DFT results

| formula | space group | functional | mean bond length between the Ga site and its 5 nearest neighbours [Å] |
|---|---|---|---|
| GaSSb₃Se₃Te₂ | No. 8 | PBE+D3(BJ) | 2.664 |
| GaTaS2Se2 | Pm | r2SCAN+D3(BJ) | 2.469 |